crystal & space group & theory & absorption cross section per unit volume of a small sphere in water from 400 to 700 nm [μm²/μm³] & absorption cross section per unit volume of a small sphere in water from 700 to 1350 nm [μm²/μm³] \\
\hline
InNiZr & P6̄2m & DFT-r2SCAN & 12 & 3.3 \\